DFT results

Within r2SCAN+rVV10, a single Ir adatom on the Ru(10-10) surface (remark: this method missed its lab check on barriers; the slab's magnetism may be an artefact) is found to have a hopping barrier along the easiest diffusion direction of 0.611 eV, a surface migration energy by the hopping mechanism, second easiest direction of 1.377 eV and an activation energy for adatom exchange with a surface atom of 1.771 eV.
Within PBEsol, Ir/Cu(111) (single adatom, 3% biaxial tensile strain) (remark: not checked against measurements; functionals disagree on its spin) is found to have a hopping barrier along the easiest diffusion direction of 0.090 eV.
an individual W ad-atom on W(110) whose topmost layer has one in four atoms replaced by Ti was studied in RPBE (remark: not checked against measurements; the added element's arrangement is assumed), where its hopping barrier along the easiest diffusion direction equals 1.561 eV.
a single W adatom on one layer of pseudomorphic Ta on Mo(110) was studied in RPBE (remark: not checked against measurements; the added element's arrangement is assumed), where its hopping barrier along the easiest diffusion direction equals 0.602 eV.
a single Ta adatom on Ir(111) was studied in PBEsol (remark: the same calculation in r2SCAN+rVV10 missed its lab check on barriers), where its hopping barrier along the easiest diffusion direction equals 0.586 eV.